PET-OMat-S (machine-learned potential) run on W4Cr3ReSn4 (Amm2) finished: shear modulus (VRH average) = 56.28 GPa, Hill-averaged Young's modulus = 148.4 GPa, Hill-averaged Poisson ratio = 0.318, longitudinal sound speed in the polycrystalline material = 4.186 km s⁻¹, transverse acoustic velocity vT in polycrystalline form = 2.162 km s⁻¹, Debye temperature derived from elastic moduli = 275.8 K
HSE03 run on TaCo7 (Fm-3m) finished: maximum site-projected spin moment = 1.895 μB
PBEsol run on Mg2Sc2Co (I4/mmm), under 8 GPa (remark: doubtful: the k-mesh, or the interpolation on it, may be too coarse) finished: D(E) averaged from about 0.2 eV below to about 0.2 eV above EF = 0.542 states/eV per atom, maximum site-projected spin moment = 0.574 μB
MACE-MPA-0 (machine-learned potential) run on Hg3S2Se (P-4m2) finished: lowest zone-center optical phonon frequency (negative if imaginary) = 12.32 cm^-1